We ran mBJ on rhombohedral Zn7S4Se3 [R3m] and found that its reciprocal of the direction-averaged inverse hole effective mass is 0.584 m_0. We ran DFT (r2SCAN) on rutile nickelous fluoride [P42/mnm] (-0.8% biaxial strain parallel to (001)) and found that its reciprocal of the direction-averaged inverse hole effective mass is 5.949 m_0, its largest local magnetic moment (spin contribution) is 1.701 Bohr magnetons, its energy relative to the unstrained structure is 0.822 meV per atom and its average in-plane stress (tensile positive) is -1.497 GPa. As measured, unstrained NiF2 (tetragonal, P42/mnm) has an ordered moment of 2 μB (for Ni, 23 K). We ran PBE+D3(BJ) on trigonal TiSnS4 [P3m1] (remark: doubtful) and found that its reciprocal of the direction-averaged inverse hole effective mass is 0.762 m_0. We ran LDA+U on TiWO5 [I4mm] (on the lattice of SnWO5) (remark: doubtful) and found that its reciprocal of the direction-averaged inverse hole effective mass is 1.538 m_0. When rhombohedral InGaSe2 [R3m] is calculated with PBEsol+D3(BJ), the reciprocal of the direction-averaged inverse hole effective mass is 0.121 m_0. When Li9P2N [R-3m] (+3% biaxial strain in the (10-10) plane, other dimensions held) is calculated with GLLB-SC, the reciprocal of the direction-averaged inverse hole effective mass is 1.100 m_0. When Mg2STe [Cm] is calculated with DFT (PBEsol), the reciprocal of the direction-averaged inverse hole effective mass is 0.497 m_0. We ran DFT (PBEsol) on Ga3AlAs3Sb [Cm] and found that its reciprocal of the direction-averaged inverse hole effective mass is 0.081 m_0. When tetragonal BaCaTi2O6 [P4/mmm] is calculated with DFT (LDA) (remark: doubtful), the reciprocal of the direction-averaged inverse hole effective mass is 1.141 m_0. We ran PW91 on monoclinic Cu2PbO2 [C2/c] ([001], [010] shear strain component = +3.38%) (remark: doubtful) and found that its reciprocal of the direction-averaged inverse hole effective mass is 1.596 m_0. We ran DFT (r2SCAN) on SnSi2O6 [C2] (remark: doubtful) and found that its reciprocal of the direction-averaged inverse hole effective mass is 2.957 m_0. When rhombohedral Al2AsSb [R3m] is calculated with DFT (PBE), the reciprocal of the direction-averaged inverse hole effective mass is 0.206 m_0. When tetragonal Ga2Al2B3As7 [I-4m2] (under an applied pressure of 2.5 GPa) is calculated with DFT (PBEsol), the reciprocal of the direction-averaged inverse hole effective mass is 0.196 m_0. When monoclinic ScInAlN3 [C2/m] is calculated with WC (remark: doubtful), the reciprocal of the direction-averaged inverse hole effective mass is 0.595 m_0. We ran DFT (r2SCAN) on orthorhombic Pb3HfZr2O9 [Cmmm] (remark: doubtful) and found that its reciprocal of the direction-averaged inverse hole effective mass is 0.552 m_0. When cubic trihafnium tetranitride (Hf3N4) [Fd-3m] is calculated with GLLB-SC (remark: doubtful), the reciprocal of the direction-averaged inverse hole effective mass is 0.877 m_0.